compound	symmetry	theory	Drude plasma frequency [eV]	root mean square (RMS) electron velocity on the Fermi surface [×10⁵ m/s]	ρ·λ [×10⁻¹⁶ Ω m²]	min. plasma freq. [eV]	Drude plasma energy (maximum over directions) [eV]	resistivity scaling figure of merit ρλ for the best axis [×10⁻¹⁶ Ω m²]
Mg5Y4	I4/mmm	DFT-r2SCAN	2.29	3.10	32.5	2.19	2.47	28.0
Li2SbSe3	C2/m	DFT-r2SCAN	2.33	3.97	37.3	2.08	2.53	31.3
Au11PtLa	C2/m	DFT-r2SCAN	4.38	7.01	19.2	3.18	4.91	15.6
Zn5AuRh6	Immm	DFT-r2SCAN	4.18	3.44	10.9	3.71	4.94	8.13
ordered Mg0.5Zn4.5Ag	P6/mmm	DFT-r2SCAN	7.55	12.2	11.1	7.53	7.60	10.4
La5CO4	Immm	DFT-r2SCAN	4.71	6.61	15.2	4.23	5.20	12.6
NpCu4Al8	I4/mmm	DFT-r2SCAN	3.17	5.05	26.5	3.12	3.19	26.1
Ca3Zn4Ga4	Immm	DFT-r2SCAN	5.04	7.04	14.5	3.57	6.28	10.1
GaNi3Ca2Si4	P-4m2	DFT-r2SCAN	5.01	6.35	12.7	3.76	5.53	10.6
ZrSc2Se	Cmcm	DFT-r2SCAN	3.19	3.16	16.2	1.61	4.21	10.0
Ga2MoTi8	Immm	DFT-r2SCAN	2.08	1.97	24.4	1.00	2.82	13.6
GaIr2Ti2Li2Si	P-4m2	DFT-r2SCAN	2.69	1.95	14.2	2.64	2.72	13.6
PdS2	Pnnm	DFT-r2SCAN	4.45	5.40	14.7	4.06	4.92	11.7
Ba2SrCu	Cmcm	r2SCAN+rVV10	2.10	2.78	33.6	1.99	2.20	29.3
In4Ag2Zr3	C2/m	DFT-r2SCAN	3.01	4.30	25.0	2.15	4.18	14.6
Cu2IrCa3	Pnma	DFT-r2SCAN	2.29	2.79	28.6	1.84	2.68	21.0